Calculated properties

ScAl3O6 [P-3m1] (-1% biaxial strain in the (0001) plane) was studied in PBEsol, where its out-of-plane strain normal to (0001) equals 0.741 %.
Within PBEsol, CdPbSSe [R3m] (+1.6% biaxial strain in the (0001) plane) is found to have an out-of-plane strain normal to (0001) of -1.796 %.
Within PBEsol, hcp Co [P6₃/mmc] (biaxial ε_∥ = -1%, (0001) plane) is found to have an out-of-plane strain normal to (0001) of 0.561 %.
Zn₆SeS₂Te₃ [P31m] (biaxial ε_∥ = +0.8%, (0001) plane) was studied in PBEsol, where its out-of-plane strain normal to (0001) equals -0.459 %.
CaCo₂Zn₉ [P6/mmm] (biaxial ε_∥ = -1.2%, (0001) plane) was studied in PBEsol, where its out-of-plane strain normal to (0001) equals 1.897 %.
In₃Al₄P₃As₄ [R3m] (biaxial ε_∥ = -1.6%, (0001) plane) was studied in PBEsol, where its out-of-plane strain normal to (0001) equals 0.937 %.
Within PBE, Ga₂AlN₂P [P3m1] (biaxial ε_∥ = +1.5%, (0001) plane) is found to have an out-of-plane strain normal to (0001) of -0.815 %.
WMo₃Se₂Te₆ [P3m1] (biaxial ε_∥ = +2.4%, (0001) plane) was studied in r2SCAN+rVV10, where its out-of-plane strain normal to (0001) equals -1.186 %.